Simulation summary

wurtzite ZnO (space group P6_3mc, no. 186), Mn at the Zn position, charge +1, spin 2, about Cs symmetry, nucleus: Zn with 4 O at 1.96 to 2.02 Å, 3.27 Å from the atom with the most spin, mean of 2 alike | DD-PBE0 on HSE06 geometries (remark: the isotropic part lacks core polarization) | isotropic part of the zinc-67 hyperfine coupling 1.07 MHz | ⁶⁷Zn dipolar hyperfine coupling T (A∥ = a_iso + 2T) 0.14 MHz